Computed values

MS0 run on Mg4As3 (I-43d), neutral As vacancy, 56-atom cell, Mg-rich (remark: doubtful: it includes the strain energy of another functional's geometry) finished: formation energy = -1.65 eV
SG4 run on Ba2MgAg3Sn4 (P-4m2), neutral Mg-on-Ag antisite (5-fold site), 30-atom cell, from the pure elements (remark: doubtful: it includes the strain energy of another functional's geometry) finished: formation energy = -0.09 eV
r2SCAN+D3(BJ) run on MgCdZn6O8 (P3m1), neutral Cd-on-Zn antisite (site 2 of 2), 32-atom cell, from the pure elements finished: formation energy = 1.26 eV
BEEF-vdW run on Pb4SeTe3 (C2/m), neutral Te vacancy (site 1 of 3), 48-atom cell, from the pure elements (remark: doubtful: it includes the strain energy of another functional's geometry) finished: formation energy = 2.00 eV